Computed values

| compound | system | theory | remark | stable charge across the gap of orthorhombic Hf0.5Zr0.5O2 [e] |
|---|---|---|---|---|
| (V_O + Cl) near the interface of amorphous Al$_2$O$_3$ with overlying orthorhombic Hf$_{0.5}$Zr$_{0.5}$O$_2$(100) | at a depth of 0.7 Å in amorphous Al$_2$O$_3$ from interface 1 | HISS | one site in one model; shallow levels aren't counted | 1 |